Calculations on MgSn3 intermetallic in Pm-3m, No. 221 with PBEsol (remark: without LO-TO splitting) yield a maximum zone-center phonon frequency (no LO-TO splitting) of 152 cm-1.